Within r2SCAN, ordered FrNa$_{0.5}$Li$_{1.5}$P (space group Pm, no. 6) is found to have an energy of mixing from FrNa2P and FrLi2P in the Pmmn structure of 27.95 meV/atom.
Within r2SCAN, ordered FrNa$_{1.5}$Li$_{0.5}$P (space group Pm, no. 6) is found to have an energy of mixing from FrNa2P and FrLi2P in the Pmmn structure of 27.14 meV/atom.